DFT results

YZnSiN3 (space group Cc)
functional: PBEsol
m<sub>e</sub>*: 0.63 m₀

hexagonal Pd<sub>2</sub>Si, (10-10) slab, 16.7 Å slab
functional: r2SCAN
remark: doubtful: it includes the strain energy of another functional's geometry
surface formation energy: 1.6 J m⁻²

InGaS2 (space group R3m), sheet, 2 layers
functional: LDA
remark: doubtful
electron affinity χ: 5.1 eV

orthorhombic ordered Ga<sub>0.5</sub>Al<sub>0.5</sub>Sb (space group Pmc2<sub>1</sub>, orthorhombic), (010) slab, 22.7 Å slab
functional: HSE06@PBE
E<sub>vac</sub> − E<sub>VBM</sub>: 4.9 eV

ScTaO4 (space group Cmc21)
functional: LDA
computed E<sub>g</sub>: 3.3 eV

hexagonal ordered Zn<sub>0.75</sub>Cd<sub>0.25</sub>Te (space group P6<sub>3</sub>mc, hexagonal)
functional: MACE-MPA-0 (machine-learned potential)
E<sub>mix</sub> (ref. CdTe and ZnTe, both P63mc): 6.673 meV per atom

orthorhombic SbSeI (space group Pnma, orthorhombic), point defect P<sub>Se</sub>, on 1 of 8 sublattice sites
functional: PBE+D3(BJ)
remark: doubtful
M<sub>tot</sub> per cell: 0.447 Bohr magnetons
highest spin magnetic moment among all atomic sites: 0.052 Bohr magnetons

pyrite-type SiP2 (space group Pa-3), neutral Si vacancy, 24-atom cell
functional: vdW-DF-cx
near-Fermi-level density of states (DOS, window half-width ≈ 0.4 eV): 0.312 states/eV per atom